compound	system	functional	remark	activation energy per unit area for moving the entire domain wall one step [mJ/m²]
180° (10-10) wall in R3c-structured LiTaO3	the X wall, at -3% biaxial strain across the polar axis	HSE06 on r²SCAN+rVV10 geometries	not checked against measurements; the cell's two walls differ	22.6